Calculated properties

formula & symmetry & theory & remark & magnetic moment per atom [μB per atom] \\
\hline
MoAl5 & R-3c & r2SCAN meta-GGA & - & 0.00 \\
cubic BaPdSi & #198 & r2SCAN+rVV10 & - & 0.00 \\
CeGeO4 & I41/amd & r2SCAN meta-GGA & - & 0.00 \\
monoclinic Dy2Sc3S6 & #12 & r2SCAN meta-GGA & 4f moments left out & 0.00 \\
tetragonal CaSnS2 & #129 & vdW-DF3-opt2 & - & 0.00 \\
hexagonal Sr3Mg3CuHg2 & #189 & r2SCAN meta-GGA & - & 0.00 \\
cubic CsHgCl3 & #221 & r2SCAN meta-GGA & - & 0.00 \\
orthorhombic RbBr2F & #26 & r2SCAN meta-GGA & - & 0.00 \\
BiZrSbS5 & Cm & r2SCAN+rVV10 & - & 0.00 \\
monoclinic LuIn2F9 & #15 & r2SCAN meta-GGA & - & 0.00 \\
AgO & I41/a & r2SCAN meta-GGA & - & 0.00 \\
tetragonal Sr3Cu2O4Br2 & #139 & vdW-DF-cx & - & 0.00 \\